DFT results

WC predicts that monoclinic SrSbS2Cl (C2/m, monoclinic) (remark: doubtful: it includes the strain energy of another functional's geometry) has an energy of formation of -1.29 eV per atom.